r2SCAN meta-GGA gives NaPdPS4 (I4/mcm) a gap slope with pressure of -82.8 meV/GPa, a theoretical gap slope with log volume of 1.50 eV, a theoretical least direct gap slope with log volume of 0.56 eV and a hydrostatic bulk modulus of 18.1 GPa.
r2SCAN meta-GGA gives α-trimagnesium diarsenide a gap slope with pressure of -14.9 meV/GPa, a theoretical gap slope with log volume of 0.81 eV, a theoretical least direct gap slope with log volume of 0.81 eV and a hydrostatic bulk modulus of 54.6 GPa.
r2SCAN+rVV10 gives Ag2HgGeTe3S (Cm) a gap slope with pressure of 77.0 meV/GPa, a theoretical gap slope with log volume of -2.94 eV, a theoretical least direct gap slope with log volume of -2.94 eV and a hydrostatic bulk modulus of 38.2 GPa.
r2SCAN+U predicts that MnP₂O₇ (P2₁/c) has a gap slope with pressure of 71.1 meV/GPa, a theoretical gap slope with log volume of -5.90 eV, a log moment slope with log volume of 0.27 and a hydrostatic bulk modulus of 83.0 GPa.
r2SCAN+U+rVV10 gives V₂Cs₃Cl₉ (P6₃/mmc) a gap slope with pressure of -66.8 meV/GPa, a theoretical gap slope with log volume of 1.11 eV, a theoretical least direct gap slope with log volume of 0.78 eV, a log moment slope with log volume of 0.02 and a hydrostatic bulk modulus of 16.6 GPa.
r2SCAN+rVV10 predicts that PaCl4 (I41/amd) has a gap slope with pressure of -14.8 meV/GPa, a theoretical gap slope with log volume of 0.55 eV, a theoretical least direct gap slope with log volume of 0.41 eV, a log moment slope with log volume of 0.13 and a hydrostatic bulk modulus of 37.0 GPa.
r2SCAN+U gives Co₃Cu₃Te₂O₁₆ (P1) a gap slope with pressure of -2.4 meV/GPa, a theoretical gap slope with log volume of 0.31 eV, a theoretical least direct gap slope with log volume of 0.50 eV, a log moment slope with log volume of 2.75 and a hydrostatic bulk modulus of 128 GPa.
r2SCAN+U predicts that PbMnS₂O₈ (P4₃2₁2) has a gap slope with pressure of 20.2 meV/GPa, a theoretical gap slope with log volume of -1.45 eV, a theoretical least direct gap slope with log volume of -1.33 eV, a log moment slope with log volume of 0.02 and a hydrostatic bulk modulus of 71.7 GPa.
r2SCAN+U gives ScFeAg₂O₄ (P3̄m1) a gap slope with pressure of -1.8 meV/GPa, a theoretical gap slope with log volume of 0.25 eV, a theoretical least direct gap slope with log volume of 0.25 eV, a log moment slope with log volume of 0.08 and a hydrostatic bulk modulus of 137 GPa.
r2SCAN+rVV10 gives ScAgBaTe₃ (Cmcm) a gap slope with pressure of -41.2 meV/GPa, a theoretical gap slope with log volume of 1.77 eV, a theoretical least direct gap slope with log volume of 1.16 eV and a hydrostatic bulk modulus of 42.9 GPa.
r2SCAN+rVV10 predicts that C₁₆H₁₄ClNO₃S (P1) has a gap slope with pressure of -118 meV/GPa, a theoretical gap slope with log volume of 1.41 eV, a theoretical least direct gap slope with log volume of 1.05 eV and a hydrostatic bulk modulus of 12.0 GPa.
r2SCAN+U predicts that FeNiMg₃₀O₃₂ (P4/mmm) has a gap slope with pressure of 6.1 meV/GPa, a theoretical gap slope with log volume of -1.02 eV, a log moment slope with log volume of 0.03 and a hydrostatic bulk modulus of 168 GPa.
r2SCAN+rVV10 predicts that TlScCl4 (P2/c) has a gap slope with pressure of -109 meV/GPa, a theoretical gap slope with log volume of 1.86 eV, a theoretical least direct gap slope with log volume of 0.74 eV and a hydrostatic bulk modulus of 17.0 GPa.
r2SCAN meta-GGA predicts that scheelite-type sodium metaperiodate (I4₁/a) has a gap slope with pressure of -25.0 meV/GPa, a theoretical gap slope with log volume of 0.85 eV, a theoretical least direct gap slope with log volume of 0.66 eV and a hydrostatic bulk modulus of 33.8 GPa.
r2SCAN+rVV10 predicts that BaGeAs₂ (I4̄2d) has a gap slope with pressure of -47.1 meV/GPa, a theoretical gap slope with log volume of 1.98 eV, a theoretical least direct gap slope with log volume of 5.16 eV and a hydrostatic bulk modulus of 42.1 GPa.
r2SCAN+U gives Al₄CoCa₃O₁₀ (Pca2₁) a gap slope with pressure of 18.8 meV/GPa, a theoretical gap slope with log volume of -1.88 eV, a theoretical least direct gap slope with log volume of -1.88 eV, a log moment slope with log volume of 0.00 and a hydrostatic bulk modulus of 100 GPa.